Calculated properties

Calculations on AuNb (space group P4/mmm) with GGA-PBEsol yield a heat of formation of -0.15 eV per atom.